L12 Pt3In (Pm-3m), +1.6% biaxial strain in the (111) plane, other dimensions held by PET-OMAD-S (machine-learned potential) -> wavenumber of the lowest-lying optical phonon at the Brillouin zone centre (negative if imaginary) 97.05 cm^-1
Sc3ZnAl2 (P4/mmm) by DFT (LDA) -> wavenumber of the lowest-lying optical phonon at the Brillouin zone centre (negative if imaginary) 115.7 cm^-1
Ag2Na3H5 (C2/m) by PET-MAD-S 1.6 (machine-learned potential) -> wavenumber of the lowest-lying optical phonon at the Brillouin zone centre (negative if imaginary) -513.2 cm^-1
MoRh (P-6m2) by DFT-PBEsol -> wavenumber of the lowest-lying optical phonon at the Brillouin zone centre (negative if imaginary) 158.9 cm^-1, phonon resistivity ρph perpendicular to c at T = 300 K 11.33 μΩ-cm, c-axis resistivity due to electron-phonon scattering at 300 K 15.14 μΩ-cm, e-ph coupling constant 0.559, average distance an electron travels between collisions at 300 K 5.401 nm